DFT results

We ran DFT-r2SCAN on polar Pca2₁ HfO₂ containing Er on 6.25% of cation sites together with compensating O-site vacancies on 1.56% of O sites ((111) film at +2% biaxial strain, one quasi-random Hf30Er2O63 cell, uniform polarization reversal with the polar and spacer layers swapping roles) (remark: not checked against measurements) and found that its energy of the polarization-reversed state with respect to the starting state, for a fixed dopant arrangement is 7.0 meV per formula unit and its half of the polarisation reversal 2P_s along the c-axis is 40.6 μC cm⁻².
When a Si dangling bond (backed by two Si and one O) near the interface of HfO2/SiO2 on Si(001) (model 2) (0.5 Å into the Si from interface 4, the lower (001) face of Si against SiO2, total charge 0, reaction: Si-H → H in one of that atom's back bonds) is calculated with RPBE (remark: one path at one site in one model; the same calculation in HSE06 missed its lab check), the activation energy of the forward reaction is 1.81 eV, the back-reaction barrier, E_b,rev is 0.08 eV and the total-energy change from initial to final state is 1.74 eV.
We ran RPBE ΔSCF on r2SCAN+rVV10 geometries on an F atom (in F5W; bonded to W, and to Ir of the surface; one of 2 alike) of the adsorbed product of the step WF6 → WF5* + F* on pristine iridium (111) substrate (coverage 0.98 per nm²) (remark: not checked against measurements; the product may have lower forms) and found that its F 1s binding energy shift relative to F bonded to W in gas-phase WF₆ (work function of the adsorbate-free surface added) is -3.89 eV.
We ran rev-vdW-DF2 on r2SCAN+rVV10 geometries on the reaction Si-C + CH3OH → Si-OCH3 + H-C of one molecule with one Si-C bond in Si₃₂C₁₆O₄₈H₃₂ model of organosilicate glass (SiCOH) in which one bridge in four is CH₂ (at one 1.86 Å bond picked as typical, with the attacked Si bonded to 2 O and 2 C, and the leaving C to 2 H and 2 Si at angles of 108°, 110° and 118° to the bond) (remark: barely checked against measurements; the glass is a bond-switching model; probably about 0.2 eV too low, to judge by coupled cluster on molecules) and found that its ΔE‡ (relative to the separated gas molecule and glass) is 1.73 eV and its transition-state energy above the molecule's lowest state beside the bond is 2.35 eV.